First-principles data

- Hf2Au (#139): DFT-r2SCAN bulk modulus 144 GPa
- Ba3SnO4 (P21/c): DFT-r2SCAN bulk modulus 51 GPa
- Ta2NbW8 (#12): DFT-r2SCAN bulk modulus 284 GPa
- LaPd2Te2 (#62): r2SCAN+rVV10 bulk modulus 85 GPa
- Mg18Hg17BeS36 (#5): DFT-r2SCAN bulk modulus 59 GPa
- AgZn4 (#71): DFT-r2SCAN bulk modulus 94 GPa
- Li3ScO3 (#148): DFT-r2SCAN bulk modulus 110 GPa
- ZrCd (#129): DFT-r2SCAN bulk modulus 87 GPa